First-principles data

antifluorite Be2B (Fm-3m)
functional: r²SCAN
G: 121 GPa
E: 286 GPa
observed: shear modulus = 130 GPa (ceramic, contains BeO and BeB2 impurities, some porosity)

scheelite-type sodium bismuth tungstate (I-4)
functional: r²SCAN
G: 32 GPa
E: 84 GPa

NaSr3Bi3WO12 (P1)
functional: r²SCAN
G: 41 GPa
E: 106 GPa

Sr6PbFe4O10Cl6 (P4/mmm)
functional: r²SCAN+U
G: 25 GPa
E: 65 GPa

Pb8NiSi6O21 (R-3c)
functional: r²SCAN
G: 34 GPa
E: 83 GPa

Pb3MoO6 (P-1)
functional: r²SCAN
G: 10 GPa
E: 26 GPa

CaZn7O8 (P3m1)
functional: r²SCAN
G: 36 GPa
E: 98 GPa

V4CrRu (Cmmm)
functional: r²SCAN
G: 109 GPa
E: 284 GPa

GaGe2SbTe6 (P1)
functional: r²SCAN+rVV10
G: 14 GPa
E: 35 GPa

LiPdAs (P6_3/mmc)
functional: r²SCAN
G: 22 GPa
E: 61 GPa

Mg5Zn(NO3)(OH)7F4 (P2_1)
functional: r²SCAN
G: 24 GPa
E: 60 GPa

vanadium monoxide (R-3)
functional: r²SCAN
G: 119 GPa
E: 293 GPa

Hf2AsSe2 (R-3m)
functional: r²SCAN+D4
G: 27 GPa
E: 67 GPa

Mg12HfV4O18 (P2/m)
functional: r²SCAN+U
G: 119 GPa
E: 286 GPa

NiFeF4 (Cmmm)
functional: r²SCAN+U
G: 36 GPa
E: 99 GPa

indium monosulfide (P6_3/mmc)
functional: r²SCAN
G: 13 GPa
E: 33 GPa

Mg4Ti5N9 (C2/m)
functional: r²SCAN
G: 179 GPa
E: 425 GPa

Nd2PdSi3 (P6/mmm)
functional: r²SCAN
G: 67 GPa
E: 166 GPa

Mg4GaB4N (P-3m1)
functional: r²SCAN
G: 63 GPa
E: 156 GPa

NbVTe2Cl6O2F8 (Cm)
functional: r²SCAN+rVV10
G: 12 GPa
E: 31 GPa

Mg6Au3Sn (P4/mmm)
functional: GGA-PBEsol
G: 17 GPa
E: 45 GPa

YAl2N3 (Cmc2_1)
functional: r²SCAN
G: 82 GPa
E: 214 GPa

Ti2TcRu (Fm-3m)
functional: r²SCAN
G: 99 GPa
E: 258 GPa

ScIrTe3 (Pca21)
functional: r²SCAN
G: 30 GPa
E: 78 GPa